We ran RPBE//r2SCAN+rVV10 on the reaction O-H* + HfCl4 → O-HfCl3* + HCl (first ligand exchange) on amorphous SiO2 with 4.1 OH per nm² (1.45 nm² cell) (remark: r2SCAN+rVV10 missed its lab check on barriers; one patch of a glass that a learned potential made; the reference surface relaxed to a lower form) and found that its activation barrier (from the adsorbed state) is 0.56 eV, its transition-state energy (relative to the separated reactants) is 0.63 eV, its reverse barrier (from the adsorbed products) is 0.32 eV and its overall barrier (largest rise from any state to a later one, desorption included) is 0.63 eV.